Simulation summary

Calculations on Mo on Al's site in alpha-Al2O3 (R-3c) (net spin 2 μB at charge -1 and 1 μB at charge -2) with r2SCAN meta-GGA (remark: from an extrapolated curve; such barriers missed their lab check, and real ones can be far lower) yield a non-radiative electron-capture barrier by Marcus theory, starting from charge state -1 of 0.24 eV.
With HSE06 hybrid DFT, we obtain for Au on Ga's site in β-Ga2O3 (C2/m) (on the Ga site with 6 O neighbours at a mean 2.00 Å, net spin 1 μB at charge +1 and 0 μB at charge 0) (remark: the host also self-traps holes; such barriers missed their lab check, and real ones can be far lower) a Marcus barrier for hole capture in charge state 0 of 0.15 eV.
Calculations on C on the Si site adjacent to C on the Si site in beta-Si3N4 (net spin 0 μB at charge 0 and 1 μB at charge -1, in a metastable form at charge 0) with DD-r2SCAN (remark: one charge is never the lowest (negative U); the pair isn't bound at some charges; such barriers missed their lab check, and real ones can be far lower) yield a non-radiative electron-capture barrier by Marcus theory, starting from charge state 0 of 1.74 eV, a classical barrier for hole capture at charge state -1 (configuration-coordinate diagram) of 1.55 eV and a Marcus barrier for hole capture in charge state -1 of 1.45 eV.
Calculations on Ga on In's site next to a vacancy of In in bixbyite In2O3 (Ia-3) (on the In site with 6 O neighbours at a mean 2.19 Å and the In site with 6 O neighbours at a mean 2.19 Å, net spin 0 μB at charge -1 and 1 μB at charge -2, in a metastable form at charge -1) with HSE06 hybrid DFT (remark: a lower electronic state was found; one charge is never the lowest (negative U); one vibration describes it poorly; the host also self-traps holes; from an extrapolated curve; such barriers missed their lab check, and real ones can be far lower) yield a Marcus barrier for hole capture in charge state -2 of 0.07 eV.
With HISS, we obtain for a substitutional N impurity adjacent to a substitutional Sn impurity in Ge (net spin 1 μB at charge 0 and 0 μB at charge -1) (remark: one vibration describes it poorly; such barriers missed their lab check, and real ones can be far lower) a Marcus barrier for hole capture in charge state -1 of 0.01 eV.
Calculations on N on the O site adjacent to Ta on the Hf site in m-HfO2 (on the O site with 4 Hf neighbours at a mean 2.20 Å, net spin 1 μB at charge -1 and 2 μB at charge -2) with r2SCAN meta-GGA (remark: the pair isn't bound at some charges; one charge would lose its carrier to a band; from an extrapolated curve; such barriers missed their lab check, and real ones can be far lower) yield a non-radiative electron-capture barrier by Marcus theory, starting from charge state -1 of 0.20 eV.
With DD-r2SCAN, we obtain for Te on Si's site next to Te on Si's site in diamond cubic Si (Fd-3m) (net spin 1 μB at charge +1 and 0 μB at charge 0) (remark: depends on the cell's size; such barriers missed their lab check, and real ones can be far lower) a non-radiative electron-capture barrier by Marcus theory, starting from charge state +1 of 0.23 eV.
Calculations on Os on the Cd site in CdTe (net spin 1 μB at charge +1 and 2 μB at charge 0) with HISS (remark: the spin is unsure; such barriers missed their lab check, and real ones can be far lower) yield a non-radiative electron-capture barrier by Marcus theory, starting from charge state +1 of 0.38 eV and a Marcus barrier for hole capture in charge state 0 of 0.31 eV.